Computed values

We ran r2SCAN on the (0001) surface of V2AlC MAX phase (P63/mmc) and found that its surface energy per unit area is 2.50 J/m².
When Ag2GaAlS4 (I-4) is calculated with r2SCAN, the net spin moment is 0.00 μB per atom.
We ran r2SCAN on Li₄SrP₃ (lithium strontium phosphide) (No. 123) and found that its net spin moment is 0.00 μB per atom.
When Cu₂ZnSnSe₂S₂ (No. 42) is calculated with r2SCAN, the net spin moment is 0.00 μB per atom.
When the (101) surface plane of Nb-Sn compound Nb₆Sn₅ (No. 71) is calculated with r2SCAN, the surface energy per unit area is 1.48 J/m².
When ZnSe₂ (zinc diselenide) (No. 113) is calculated with HSE06, the calculated smallest direct gap is 2.43 eV.
We ran r2SCAN on B19 MoRh (Pmma) and found that its ΔEf is -0.19 eV per atom.
When MnNi₃Ge₂ (manganese nickel germanide) (No. 194) is calculated with r2SCAN+DMFT at 600 K with a fixed double counting, paramagnetic, the gap in the paramagnetic DMFT spectral function is 0.0 eV, the largest equal-time local moment ⟨m_z²⟩^(1/2) from dynamical mean-field theory (DMFT) is 3.58 μ_B and the long-time local moment from DMFT is 3.40 μ_B.